First-principles data

crystal	case	method	remark	Ns↑ − Ns↓ in the atom's PAW sphere [electrons]	l = 1 projected spin population in the atom's PAW augmentation sphere [electrons]	d-projected spin population within the atomic PAW sphere [electrons]
a-InGaZnO4 obtained at a quenching rate of 270 K ps⁻¹	In atom (neighbours O at 2.09, 2.13, 2.17, 2.32 and 2.44 Å; H at 1.79 Å; nearest metal Ga at 2.98 Å; 1.79 Å from the defect) at an O vacancy holding one H (charge 0; as H on metal; the missing O was bonded to 2 In and 1 Ga; nearest metals Ga at 1.9 Å, In at 2.3 Å, Zn at 2.7 Å, In at 2.7 Å and In at 3.6 Å)	DFT-r2SCAN	a learned potential made the glass; it may ionize in a larger cell; this form is never the stable one in HSE06	0.002	0.004	0.002
amorphous In-Ga-Zn-O (In:Ga:Zn = 1:1:2)	Zn atom (neighbours O at 1.88, 1.93 and 2.10 Å; H at 1.80 Å; nearest metal In at 2.75 Å; 1.8 Å from the defect) at an O vacancy holding one H (charge 0; as H on metal; the missing O was bonded to 3 In and 1 Zn; nearest metals Zn at 1.9 Å, In at 2.0 Å, In at 2.3 Å, In at 2.6 Å and Zn at 3.7 Å)	HSE06 on r²SCAN geometries	a learned potential made the glass; it may ionize in a larger cell; this form is never the stable one in HSE06	0.010	0.008	0.014
Ga-Zn-O in the amorphous phase (Ga:Zn at. ratio 2:1)	Zn atom (neighbours O at 1.91, 1.94, 1.98 and 2.02 Å; nearest metal Zn at 2.94 Å; 4.19 Å from the defect) at an O vacancy (charge +1; the missing O was bonded to 2 Ga and 2 Zn; nearest metals Zn at 1.8 Å, Zn at 1.8 Å, Ga at 2.1 Å, Ga at 2.4 Å and Ga at 3.5 Å)	DFT-r2SCAN	a learned potential made the glass; this form is never the stable one in HSE06	0.006	0.004	0.001